crystal, symmetry, theory, spacing between the uppermost valence band and the next one of like spin [eV]
monoclinic Cs2Na2NpTe4, C2/m, r²SCAN+rVV10, 0.00